DFT results

β-KrF<sub>2</sub> (P4<sub>2</sub>/mnm) by DD-r2SCANH → theoretical VBM–CBM gap 8.30 eV
CdAu<sub>2</sub>SiTe<sub>4</sub> (I-42m) by r²SCAN → theoretical VBM–CBM gap 0.00 eV